Computed values

[r2SCAN+rVV10] SiO2(101) (α-cristobalite, 4.9 single silanols/nm²), reaction O-GeMe3* + H → O-GeMe2* + CH4 (ligand's removal by a hydrogen atom; following O-H* + GeMe4 → O-GeMe3* + CH4; the grafted Ge is bonded to one O of the surface), in-plane supercell area of 1.63 nm² (remark: not checked against measurements): E_a (from the adsorbed state) = 0.55 eV, TS energy relative to isolated reactants = 0.50 eV, reverse activation energy relative to the adsorbed products = 1.83 eV, overall kinetic barrier (largest E_later − E_earlier over all pairs of states, counting desorption) = 0.55 eV
[rev-vdW-DF2//r2SCAN+rVV10] β-Si3N4(10-10) with 4.5 NH2 and 4.5 NH per nm², etch step (*N)Si(OH)3 + H2O(g) + H2O(g) → *NH + H2O(g) + Si(OH)4(g) (H2O breaking the last Si-N back bond, with a second H2O as the proton's relay; once the site has reacted with 2 H2O; the site also has a dative bond to *NH2), 1.32 nm² cell (remark: r2SCAN+rVV10 missed its lab check on barriers; a barrierless path may exist; a higher saddle may lie on the way; a lower path may exist): energy barrier from the adsorbed reactants to the transition state = 1.13 eV, TS energy relative to isolated reactants = -0.18 eV, reverse barrier height (from an intermediate state) = 1.80 eV, overall barrier height (greatest energy of any state above any preceding one, desorption steps included) = 1.79 eV